{"formula": "cubic IrP3(100)/cubic GaAs(100) junction, fit 2", "xc": "r2SCAN+rVV10", "shortest distance across [Å]": 2.30, "interface dipole [eV]": -0.142}
{"formula": "tetragonal Ta2B(001)/CsCl-type YAg(100) junction", "xc": "r2SCAN+rVV10", "work of separation [J/m²]": 3.17, "shortest distance across [Å]": 2.39, "contact potential [eV]": 2.16}
{"formula": "orthorhombic NiSi(011)/orthorhombic SrCaSn(100) junction, fit 4", "xc": "r2SCAN+rVV10", "shortest distance across [Å]": 2.74, "interface dipole [eV]": 2.68}
{"formula": "Pn-3m Ag2O(110) on Fm-3m GeTe(110), fit 2", "xc": "r2SCAN+rVV10 with HSE06 band edges", "valence offset (film less substrate) [eV]": -0.923, "conduction offset (film less substrate) [eV]": -0.174}
{"formula": "tetragonal Sn(110)/fcc Cu(110) junction, fit 4", "xc": "r2SCAN+rVV10", "work of separation [J/m²]": 2.35, "shortest distance across [Å]": 2.58, "contact potential [eV]": 0.0200}
{"formula": "L12-ordered CuAu3(100)/face-centered cubic Au(100) junction, fit 2", "xc": "r2SCAN+rVV10", "work of separation [J/m²]": 3.23, "shortest distance across [Å]": 2.78, "contact potential [eV]": -0.206}
{"formula": "cubic YPt3(111)/orthorhombic SrZnO2(001) junction", "xc": "r2SCAN+rVV10", "remark": "this method failed a lab check: work of separation", "work of separation [J/m²]": 1.81}
{"formula": "Mo0.25W0.75Te2/PbI2 van der Waals heterostructure", "xc": "HSE06 with r2SCAN's spin-orbit shift", "computed lower sheet's gap [eV]": 2.54, "computed upper sheet's gap [eV]": 1.22}
{"formula": "InP/HgMgSe (37.5% Hg) heterostructure, strained to InP (110)", "xc": "HSE06 + SOC", "remark": "this method failed a lab check: barrier for electrons", "electron barrier from the first layer into the second [eV]": -0.135}
{"formula": "rhombohedral Al2O3(0001) covered by orthorhombic SiS2(010)", "xc": "r2SCAN+rVV10 with HSE06 band edges", "valence offset (film less substrate) [eV]": -0.211, "conduction offset (film less substrate) [eV]": -4.53}
{"formula": "Fm-3m TiN(100) on C2/m AlNbO4(001)", "xc": "r2SCAN+rVV10", "shortest distance across [Å]": 2.06, "interface dipole [eV]": -0.808}
{"formula": "hexagonal BN(0001) covered by tetragonal Ga2AsP(100) [zincblende (110)]", "xc": "r2SCAN+rVV10 with HSE06 band edges", "valence offset (film less substrate) [eV]": 1.53, "conduction offset (film less substrate) [eV]": -2.23}